First-principles data

BeZnTe₂ (I4̄2d) / rev-vdW-DF2 (remark: doubtful: it includes the strain energy of another functional's geometry) / formation enthalpy -0.40 eV/atom
Li₅TaO₅ (C2/m) / DFT-PBEsol / formation enthalpy -2.39 eV/atom
TiSnPtS₆ (P3m1) / DFT-r2SCAN (remark: doubtful: it includes the strain energy of another functional's geometry) / formation enthalpy -0.80 eV/atom
Heusler MnCo₂Sb / TM / formation enthalpy -0.26 eV/atom